- Pbcn Hf₀.₅Zr₀.₅O₂ (001) slab in vacuum (8 cation layers), indexed on a 5.0 × 5.7 × 5.2 Å cell, Hf and Zr in alternate planes, bare: r²SCAN+rVV10 (remark: not checked against measurements) avg. bond length (cation layer no. 1 from the surface, top/bottom avg.) 2.025 Å, avg. bond length (cation layer no. 2 from the surface, top/bottom avg.) 2.085 Å, avg. bond length (cation layer no. 3 from the surface, top/bottom avg.) 2.091 Å, avg. bond length (cation layer no. 4 from the surface, top/bottom avg.) 2.089 Å
- a free-standing (011) film of 10 cation layers cut from polar orthorhombic (Pca21) ZrO2, polar axis c, bare, faces named by its polarization as cut: r²SCAN+rVV10 (remark: not checked against measurements; the film left that phase as it relaxed, and what it became depends on the search) avg. bond length (cation layer no. 1 from the +P surface) 2.117 Å, avg. bond length (cation layer no. 2 from the +P surface) 2.145 Å, avg. bond length (cation layer no. 3 from the +P surface) 2.124 Å, avg. bond length (cation layer no. 4 from the +P surface) 2.134 Å, avg. bond length (cation layer no. 5 from the +P surface) 2.129 Å, avg. bond length (cation layer no. 6 from the +P surface) 2.129 Å